DFT results

[DFT-r2SCAN] K2Na2Zn3CdBi2Sb2 (Cm): ρ = 5.145 g/cm³, mean NN distance = 2.921 Å, a = 20.53 Å, b = 4.623 Å, c-axis lattice parameter = 8.067 Å, ∠(a, c) of the conventional cell = 112.7 °
[vdW-DF2] Mo5W4Nb (P4/mmm, #123), neutral missing Nb atom (V_Nb), 40-site supercell: DOS within ~0.4 eV of EF = 0.649 states/eV per atom
[DFT-r2SCAN] Ir8Rh4Co4Al15Ga (R3m): DOS within ~0.4 eV of EF = 0.358 states/eV per atom
[DFT-HSE06] MoO2Cl2 (Pmc21), sheet, 2 layers: calculated minimum direct band gap = 3.311 eV
[DFT-r2SCAN] ordered TaW0.5Mo0.5P2 (P-6m2, #187): volume = 15.1 Å³/atom
[N12] CuAu-ordered CuInS2 (P-4m2), Ir substituting for In, 1 in 8 (remark: doubtful: the moment doesn't fit the electron count, so bands are partly filled on this k-mesh): M_tot per cell = 0.654 μ_B, maximum local spin moment = 0.316 μ_B
[DFT-r2SCAN] (100) YBa2O3F surface (P4/nmm, #129), 8.7 Å thick: IP = 3.87 eV
[N12] In2Ga2S3Se3 (R3), Zn substituting for Ga (site 2 of 2), 12.5% Zn: calculated electronic gap between occupied and empty levels = 0.000 eV
[LAK] ordered In0.75Ga0.25N (I-42m, #121): calculated energy gap = 0.45 eV
[DFT-r2SCAN] AgTi4C3 (P63/mmc, #194), B-for-C substitution (B_C) (site 2 of 2), with 5.56% boron: a = 3.076 Å, c-axis lattice parameter = 23.94 Å, mean dopant-site bond length (CN = 6) = 2.196 Å, relative change in volume per atom = 0.509 %
[PET-MAD-S 1.6 (machine-learned potential)] MoWNb (C2/m, #12): E_form = -0.03 eV atom⁻¹
[PBEsol+DMFT] Co2RhFe (I-4m2, #119): largest persistent d-electron local moment in the paramagnet = 2.154 μ_B, largest equal-time local magnetic moment of any d shell = 2.580 μ_B
[DFT-HSE06] ordered W0.5Mo0.5Pt2 (P4/mmm, #123): calculated energy gap = 0.00 eV
[DFT-PBEsol] (110) CoRuMgSi surface (F-43m, #216), 12.3 Å thick: calculated energy gap = 0.00 eV
[vdW-DF3-opt2] (101) In2Ti4Hf2C surface (I4/mmm, #139), 19.6 Å thick (remark: doubtful: it includes the strain energy of another functional's geometry): surface energy γ = 1.81 J m-2
[DFT-r2SCAN] CaB2NbO6 (R-3): a = 4.876 Å, c-axis lattice parameter = 16.04 Å